First-principles data

According to DFT (LDA), an As dopant on a Se site in Sn$_{2}$S$_{3}$Se [Imm2] (substitution level 1/4) (remark: doubtful: it includes the strain energy of another functional's geometry) has a substitution energy E$_{sub}$ of 1.6 eV.
According to DFT-PBE, the Hf$_{2}$Ti$_{2}$NbN$_{5}$ (010) surface [Imm2] (d$_{slab}$ = 8.8 Å) has a work function Φ of 2.6 eV.